Simulation summary

Calculations on NbIr(101) [P4/mmm] deposited on RbSmS2(10-14) [R-3m] with r2SCAN+rVV10 with HSE06 band edges (remark: this method failed a lab check: a barrier's change between two metals on one substrate; 4f levels left out) yield an n-type Schottky barrier of 0.25 eV and a p-type Schottky barrier of 2.84 eV. With r2SCAN with hybrid band edges, we obtain for amorphous Ta0.9Si0.1O2.45 on InGaAs2 (remark: a learned potential made the glass; this method failed its lab check) a conduction-band offset ΔE_c (Ta0.9Si0.1O2.45 relative to InGaAs2) of 1.94 eV and a valence-band offset ΔE_v (hole barrier) of 3.328 eV. With r2SCAN with HSE06 band edges, we obtain for a TaSi2 contact on β-Ga2O3(001) (remark: this method failed its lab check) an n-type Schottky barrier of 0.30 eV and a p-type Schottky barrier of 3.88 eV. Calculations on ZrSi on O-terminated diamond(001) with r2SCAN with HSE06 band edges (remark: this method failed its lab check) yield an n-type Schottky barrier of 3.52 eV and a p-type Schottky barrier of 1.78 eV. With r2SCAN+rVV10 with HSE06 band edges, we obtain for YMg(111) [Pm-3m] deposited on ZrO2(111) [Fm-3m] (remark: this method failed a lab check: a barrier's change between two metals on one substrate) an n-type Schottky barrier of 0.51 eV and a p-type Schottky barrier of 4.48 eV. In the lab, Cu on ZrO2 shows a Schottky barrier for electrons of 3.25 eV (ALD film on (100) Si, internal photoemission). With r2SCAN+rVV10 with HSE06 band edges, we obtain for a film of Cu(001) on baddeleyite-structured ZrO2(−111) an n-type Schottky barrier of 1.44 eV. With r2SCAN with HSE06 band edges, we obtain for a Hf3Si2 contact on Si(100), with segregated B (remark: this method failed its lab check) an n-type Schottky barrier of 0.27 eV and a p-type Schottky barrier of 0.85 eV. Calculations on amorphous Ti0.6Sc0.4O1.31N0.33 on top of Si with r2SCAN with hybrid band edges (remark: a learned potential made the glass; this method failed its lab check) yield a conduction-band offset ΔE_c (Ti0.6Sc0.4O1.31N0.33 relative to Si) of 0.065 eV and a valence-band offset ΔE_v (hole barrier) of 2.613 eV.